Simulation summary

Within LDA, Ti3RuCd2 [P4/mmm] is found to have a net magnetization of 0.00 μB/atom.
Within r²SCAN, trigonal Ti3Cu2Al3 [No. 156] is found to have a net magnetization of 0.31 μB/atom.
orthorhombic MnPd5 [No. 65] was studied in v2-sregTM, where its net magnetization equals 0.90 μB/atom.
cubic TiFeCoGa [No. 216] (on the lattice of TiFeCoAl) was studied in WC, where its net magnetization equals 0.00 μB/atom.